{"compound": "rhombohedral TaNbCN", "space_group": "R3m, No. 160", "system": "[1-100], [0001] shear strain component = +6.75%", "method": "WC", "density of states within about 0.2 eV of the Fermi energy [states/eV per atom]": 0.300, "Fermi-surface average of v_F [10⁵ m/s]": 7.460}
{"compound": "orthorhombic Mn4InAlB4", "space_group": "Cmmm, No. 65", "method": "GGA-PBEsol", "remark": "doubtful: it relaxed to a cell whose proportions differ from the given one's by over 8%", "E_f [eV per atom]": -0.35}